Calculated properties

hexagonal MgNiMn3O8 in P6_3mc, no. 186 by r2SCAN+U => shear modulus 72 GPa, Young's modulus 188 GPa
orthorhombic KMgCl3 in Pnma, no. 62 by r²SCAN => shear modulus 18 GPa, Young's modulus 45 GPa